First-principles data

trigonal Mg3TiZn8 in P3m1, Sn substituting for Mg (next to 4 Mg and 12 Zn), 1 out of 9 / HSE06 / density of states within about 0.4 eV of the Fermi level: 0.375 states/eV per atom
hexagonal Zr3RhGa5 in P-62m / PET-OMat-S (machine-learned potential) / elastic constant C44: 90.16 GPa / Poisson's ratio (Hill average): 0.289 / longitudinal speed of sound in a polycrystal: 5.063 km/s / transverse speed of sound in a polycrystal: 2.760 km/s / elastic Debye temperature: 352.4 K